binary-encounter-Bethe (BEB) theory on G0W0 levels//ωB97X-D3(BJ) predicts that gaseous GaMe2(dmp) (name: (3-dimethylaminopropyl)dimethylgallium) (remark: not checked against measurements) has a total electron-impact ionization cross section at 70 eV of 26.9 Å², a total electron-impact ionization cross section at 100 eV of 26.1 Å², a total electron-impact ionization cross section at 200 eV of 20.8 Å², a total electron-impact ionization cross section at 500 eV of 12.4 Å² and a total electron-impact ionization cross section at 1000 eV of 7.64 Å².
binary-encounter-Bethe (BEB) theory on G0W0 levels//ωB97X-D3(BJ) predicts that gaseous Mo(OAc)2 (name: bis(acetato)molybdenum) (remark: not checked against measurements) has a total electron-impact ionization cross section at 70 eV of 21.3 Å², a total electron-impact ionization cross section at 100 eV of 21.3 Å², a total electron-impact ionization cross section at 200 eV of 17.7 Å², a total electron-impact ionization cross section at 500 eV of 10.8 Å² and a total electron-impact ionization cross section at 1000 eV of 6.63 Å².
binary-encounter-Bethe (BEB) theory on G0W0 levels//ωB97X-D3(BJ) gives gaseous Ti(MeCp)I3 (name: triiodo(methylcyclopentadienyl)titanium) (remark: not checked against measurements) a total electron-impact ionization cross section at 70 eV of 34.9 Å², a total electron-impact ionization cross section at 100 eV of 32.7 Å², a total electron-impact ionization cross section at 200 eV of 24.7 Å², a total electron-impact ionization cross section at 500 eV of 14.0 Å² and a total electron-impact ionization cross section at 1000 eV of 8.35 Å².